Within r²SCAN, BaAu3In2 (Cmcm) is found to have a computed band gap with SOC of 0.00 eV.